Calculated properties

compound	case	functional	remark	r(Hf–C) for the bond being broken [Å]	MBO of the breaking Hf–C bond	r(H–Si) for the bond being broken [Å]	MBO of the breaking H–Si bond	Hf-Si distance (forming bond) [Å]	Mayer bond order of the forming Hf-Si bond
the transition state of the gas-phase reaction Hf(CH3O)3Cp + SiH(OSiH3)3 → Hf(Si(OSiH3)3)(CH3O)3 + CpH	singlet path; second reactant: a molecular model of a hydride; surface modeled: silica	ωB97X-D3(BJ)	another of the model's groups binds in the highest saddle, which may lie too low	2.65	0.72	2.58	0.03	2.75	0.83